According to r2SCAN with HSE06 band edges, Ba on Al's site in Al7BN8 [Cm] (an ordered alloy, on the 4b site with 4 N neighbours at a mean 1.90 Å, with the pure elements as reservoirs) (remark: a lower state may be missing; not converged with the cell's size; not checked against measurements) has an energy of defect formation with the Fermi level at the gap centre of 5.72 eV and a stable charge state q at midgap EF of -1 e.
At the rev-vdW-DF2 with HSE06 band edges level, a Mn interstitial (Mn_i) in FeSi-type RuSi [No. 198] (with the pure elements as reservoirs) (remark: an unsure finite-size correction; a lower state may be missing; not checked against measurements) shows an energy of defect formation with the Fermi level at the gap centre of 4.07 eV and a stable charge state q at midgap EF of 1 e.
At the rev-vdW-DF2 with HSE06 band edges level, Sc on Ge's site in α-GeSe [Pnma] (with the pure elements as reservoirs) (remark: not checked against measurements) shows an energy of defect formation with the Fermi level at the gap centre of -2.31 eV and a stable charge state q at midgap EF of 1 e.
At the hybrid DFT (HSE06) level, Ir on Ti's site in cubic SrTiO3 [Pm-3m] (with the pure elements as reservoirs) (remark: a hybrid suits this metal reservoir poorly; not checked against measurements) shows an energy of defect formation with the Fermi level at the gap centre of 7.93 eV, a stable charge state q at midgap EF of 1 e, an E_f(q = +2, EF = E_VBM) of 4.84 eV, an E_f(q = +1, EF = E_VBM) of 6.27 eV, an E_f(q = 0, EF = E_VBM) of 7.96 eV and an E_f(q = -1, EF = E_VBM) of 9.80 eV.
At the rev-vdW-DF2 with HSE06 band edges level, B on O's site in ZrSiO4 [I41/amd] (with the pure elements as reservoirs) (remark: not checked against measurements) shows an energy of defect formation with the Fermi level at the gap centre of 7.26 eV and a stable charge state q at midgap EF of 3 e.
At the hybrid DFT (HSE06) level, an O interstitial (O_i) in B1 PbS (with the pure elements as reservoirs) (remark: a lower state may be missing; not checked against measurements) shows an energy of defect formation with the Fermi level at the gap centre of -0.17 eV, a stable charge state q at midgap EF of -2 e, an E_f(q = 0, EF = E_VBM) of -0.04 eV and an E_f(q = -2, EF = E_VBM) of 0.64 eV.
At the r2SCAN with HSE06 band edges level, Re replacing Al (ReAl) in CuAu-ordered AlGaAs2 (an ordered alloy, with the pure elements as reservoirs) (remark: not checked against measurements) shows an energy of defect formation with the Fermi level at the gap centre of 3.62 eV and a stable charge state q at midgap EF of 0.00 e.
According to rev-vdW-DF2 with HSE06 band edges, an Au interstitial (Au_i) in stibnite (Sb2S3) (with the pure elements as reservoirs) (remark: a lower state may be missing; not checked against measurements) has an energy of defect formation with the Fermi level at the gap centre of 0.86 eV and a stable charge state q at midgap EF of 1 e.
At the rev-vdW-DF2 with HSE06 band edges level, interstitial Mn in Al8SbAs7 [F-43m] (an ordered alloy, with the pure elements as reservoirs) (remark: a lower state may be missing; not checked against measurements) shows an energy of defect formation with the Fermi level at the gap centre of 1.84 eV and a stable charge state q at midgap EF of 2 e.
According to rev-vdW-DF2 with HSE06 band edges, Sc replacing Al (ScAl) in Al3InP4 [No. 215] (an ordered alloy, with the pure elements as reservoirs) (remark: not checked against measurements) has an energy of defect formation with the Fermi level at the gap centre of -0.23 eV and a stable charge state q at midgap EF of 0.00 e.
According to r2SCAN with HSE06 band edges, Fe replacing Ti (FeTi) in rhombohedral TiBaO3 (with the pure elements as reservoirs) (remark: not checked against measurements) has an energy of defect formation with the Fermi level at the gap centre of 5.91 eV and a stable charge state q at midgap EF of -1 e.
According to r2SCAN with HSE06 band edges, Be on Al's site in luzonite Ga3AlAs4 [P-43m] (an ordered alloy, with the pure elements as reservoirs) (remark: not checked against measurements) has an energy of defect formation with the Fermi level at the gap centre of 0.64 eV and a stable charge state q at midgap EF of -1 e.
According to hybrid DFT (HSE06), a Co interstitial (Co_i) in cubic Y2O3 [No. 206] (with the pure elements as reservoirs) (remark: a lower state may be missing; a hybrid suits this metal reservoir poorly; not checked against measurements) has an energy of defect formation with the Fermi level at the gap centre of 1.45 eV, a stable charge state q at midgap EF of 1 e, an E_f(q = +4, EF = E_VBM) of -4.91 eV, an E_f(q = +3, EF = E_VBM) of -4.84 eV, an E_f(q = +2, EF = E_VBM) of -4.18 eV and an E_f(q = +1, EF = E_VBM) of -1.38 eV.
According to rev-vdW-DF2 with HSE06 band edges, Pt replacing Zr (PtZr) in ZrHfO4 [No. 65] (with the pure elements as reservoirs) (remark: not checked against measurements) has an energy of defect formation with the Fermi level at the gap centre of 9.28 eV and a stable charge state q at midgap EF of 0.00 e.
At the rev-vdW-DF2 with HSE06 band edges level, Au replacing Bi (AuBi) in BiSbTe3 [No. 10] (an ordered alloy, with the pure elements as reservoirs) (remark: an unsure finite-size correction; not checked against measurements) shows an energy of defect formation with the Fermi level at the gap centre of 0.83 eV and a stable charge state q at midgap EF of -2 e.
According to rev-vdW-DF2 with HSE06 band edges, Rh replacing Zr (RhZr) in TiZrPb2O6 [No. 160] (with the pure elements as reservoirs) (remark: not checked against measurements) has an energy of defect formation with the Fermi level at the gap centre of 7.85 eV and a stable charge state q at midgap EF of -1 e.
According to r2SCAN with HSE06 band edges, Cd replacing Mg (CdMg) in Zn3MgSe4 [No. 215] (an ordered alloy, with the pure elements as reservoirs) (remark: not checked against measurements) has an energy of defect formation with the Fermi level at the gap centre of 1.41 eV and a stable charge state q at midgap EF of 0.00 e.
At the rev-vdW-DF2 with HSE06 band edges level, interstitial Pt in GeSi3 [P-4m2] (an ordered alloy, with the pure elements as reservoirs) (remark: a lower state may be missing; not checked against measurements) shows an energy of defect formation with the Fermi level at the gap centre of 1.38 eV and a stable charge state q at midgap EF of 0.00 e.
According to hybrid DFT (HSE06), Er replacing Ca (ErCa) in CaF2 [No. 225] (with the pure elements as reservoirs) (remark: the guest's 4f shell is frozen; not checked against measurements) has an energy of defect formation with the Fermi level at the gap centre of -1.75 eV, a stable charge state q at midgap EF of 1 e, an E_f(q = +1, EF = E_VBM) of -6.48 eV and an E_f(q = 0, EF = E_VBM) of 2.43 eV.
According to hybrid DFT (HSE06), Ba replacing La (BaLa) in A-type La2O3 (with the pure elements as reservoirs) (remark: a hybrid suits this metal reservoir poorly; not checked against measurements) has an energy of defect formation with the Fermi level at the gap centre of 2.68 eV, a stable charge state q at midgap EF of -1 e, an E_f(q = +2, EF = E_VBM) of 2.75 eV, an E_f(q = +1, EF = E_VBM) of 3.11 eV and an E_f(q = -1, EF = E_VBM) of 5.30 eV.
At the hybrid DFT (HSE06) level, interstitial Au in Zn4SeS3 [P-43m] (an ordered alloy, with the pure elements as reservoirs) (remark: a lower state may be missing; not checked against measurements) shows an energy of defect formation with the Fermi level at the gap centre of 2.53 eV, a stable charge state q at midgap EF of 1 e, an E_f(q = +1, EF = E_VBM) of 1.01 eV and an E_f(q = -1, EF = E_VBM) of 6.50 eV.
At the r2SCAN with HSE06 band edges level, Pt replacing Ta (PtTa) in LiNbO3-type TaLiO3 (with the pure elements as reservoirs) (remark: not checked against measurements) shows an energy of defect formation with the Fermi level at the gap centre of 9.50 eV and a stable charge state q at midgap EF of -1 e.
According to r2SCAN with HSE06 band edges, C replacing O (CO) in orthorhombic Ta2Bi2SrO9 [No. 36] (on the 8b site with 1 Ta neighbours at a mean 1.89 Å, with the pure elements as reservoirs) (remark: an unsure finite-size correction; a lower state may be missing; not checked against measurements) has an energy of defect formation with the Fermi level at the gap centre of -0.34 eV and a stable charge state q at midgap EF of 6 e.
At the hybrid DFT (HSE06) level, P replacing Pb (PPb) in rock-salt PbSe (with the pure elements as reservoirs) (remark: not checked against measurements) shows an energy of defect formation with the Fermi level at the gap centre of 2.02 eV, a stable charge state q at midgap EF of 1 e and an E_f(q = +1, EF = E_VBM) of 1.66 eV.
At the hybrid DFT (HSE06) level, Zr on Al's site in InAlP2 [P-4m2] (with the pure elements as reservoirs) (remark: a hybrid suits this metal reservoir poorly; not checked against measurements) shows an energy of defect formation with the Fermi level at the gap centre of 0.55 eV, a stable charge state q at midgap EF of 1 e, an E_f(q = +1, EF = E_VBM) of -0.58 eV, an E_f(q = 0, EF = E_VBM) of 0.89 eV and an E_f(q = -1, EF = E_VBM) of 3.02 eV.
According to hybrid DFT (HSE06), a Cu interstitial (Cu_i) in tellurobismuthite (Bi2Te3) (with the pure elements as reservoirs) (remark: a lower state may be missing; not checked against measurements) has an energy of defect formation with the Fermi level at the gap centre of 0.16 eV and an E_f(q = +1, EF = E_VBM) of -0.27 eV.
At the r2SCAN+rVV10 with HSE06 band edges level, Sb replacing Ge (SbGe) in Ge4Se3S [No. 2] (an ordered alloy, on the 2i site with 1 S + 2 Se neighbours at a mean 2.53 Å, with the pure elements as reservoirs) (remark: not checked against measurements) shows an energy of defect formation with the Fermi level at the gap centre of 0.47 eV and a stable charge state q at midgap EF of 1 e.
At the r2SCAN with HSE06 band edges level, Pb replacing In (PbIn) in hexagonal InN (with the pure elements as reservoirs) (remark: an unsure finite-size correction; not checked against measurements) shows an energy of defect formation with the Fermi level at the gap centre of 0.69 eV and a stable charge state q at midgap EF of 1 e.
According to rev-vdW-DF2 with HSE06 band edges, Bi replacing As (BiAs) in AlIn3As4 [No. 215] (an ordered alloy, with the pure elements as reservoirs) (remark: not checked against measurements) has an energy of defect formation with the Fermi level at the gap centre of 1.16 eV and a stable charge state q at midgap EF of 0.00 e.
According to r2SCAN with HSE06 band edges, a Ti interstitial (Ti_i) in normal spinel Al2MgO4 (with the pure elements as reservoirs) (remark: a lower state may be missing; an unsure finite-size correction; not checked against measurements) has an energy of defect formation with the Fermi level at the gap centre of 2.37 eV and a stable charge state q at midgap EF of 3 e.
At the hybrid DFT (HSE06) level, Ba replacing Pb (BaPb) in tetragonal TiPbO3 [No. 99] (with the pure elements as reservoirs) (remark: not checked against measurements) shows an energy of defect formation with the Fermi level at the gap centre of -4.24 eV, a stable charge state q at midgap EF of 0.00 e and an E_f(q = 0, EF = E_VBM) of -4.24 eV.
At the hybrid DFT (HSE06) level, Sr replacing Al (SrAl) in AlGa7As8 [No. 216] (an ordered alloy, with the pure elements as reservoirs) (remark: not checked against measurements) shows an energy of defect formation with the Fermi level at the gap centre of 1.72 eV, a stable charge state q at midgap EF of -1 e, an E_f(q = 0, EF = E_VBM) of 2.04 eV and an E_f(q = -1, EF = E_VBM) of 2.46 eV.